First-principles data

Y3TaO7 in Cmcm by r²SCAN (remark: doubtful: it includes the strain energy of another functional's geometry) -> formation enthalpy -3.76 eV per atom
Zn5S3Se2 in R3m by GGA-PBE -> formation enthalpy -0.75 eV per atom
Ru2Co3AgAl6 in P-3m1 by GGA-PBEsol (remark: doubtful: it includes the strain energy of another functional's geometry) -> formation enthalpy -0.47 eV per atom
K2ReI3Cl3 in Fmm2 by r²SCAN (remark: doubtful: it includes the strain energy of another functional's geometry) -> formation enthalpy -1.22 eV per atom
In5PAs4 in I-4 by GGA-PBEsol -> formation enthalpy -0.20 eV per atom
PdPtSi2 in Pmc2_1 by LAK (remark: doubtful: it includes the strain energy of another functional's geometry) -> formation enthalpy -0.44 eV per atom
Ga2AlAsN2 in Pm by GGA-PBEsol -> formation enthalpy -0.38 eV per atom
CdHgTe2 in R3m by LDA (remark: doubtful: it includes the strain energy of another functional's geometry) -> formation enthalpy -0.21 eV per atom
InGaS3 in R32 by PET-MAD-S 1.6+D3(BJ) (machine-learned potential) -> formation enthalpy -0.77 eV per atom
Ba4Zr2SnPbO12 in I4/mmm by MACE-MPA-0 (machine-learned potential) -> formation enthalpy -2.73 eV per atom
HfTiS2Se2 in Pm by rev-vdW-DF2 (remark: doubtful: it includes the strain energy of another functional's geometry) -> formation enthalpy -1.41 eV per atom
BiInSb2Te6 in Cm, nanosheet, 1 layer by PBE+D3(BJ) -> formation enthalpy -0.09 eV per atom
Ga4AlSb3As2 in Imm2 by r²SCAN -> formation enthalpy -0.31 eV per atom
phi-AgIn2 in I4/mcm by GGA-PBE -> formation enthalpy -0.03 eV per atom
MnFePdNi5 in Amm2 by LAK (remark: doubtful: it includes the strain energy of another functional's geometry) -> formation enthalpy -0.17 eV per atom
Li4GeS4 (lithium thiogermanate) in Cmcm by GGA-PBE -> formation enthalpy -1.05 eV per atom